Calculated properties

At the hybrid DFT (HSE06) level, Sn3O4 [P21/c] shows a formation energy per atom of -1.4 eV atom⁻¹.
According to DFT (r2SCAN), Rh2Se [Fm-3m] has a calculated band gap of 0.0 eV.
According to an optimally tuned hybrid with spin-orbit coupling, hexagonal YGaO3 [P63cm] has a calculated band gap of 5.5 eV.
At the DFT (r2SCAN) level, EuAg23MgRh7F48 [P1] shows a shear elastic modulus of 11 GPa and a Young's modulus E of 31 GPa.